Simulation summary

HSE06 run on orthorhombic copper germanium sulphide [Imm2], Cd_Cu center, 1/10 substitution finished: substitution energy = 0.24 eV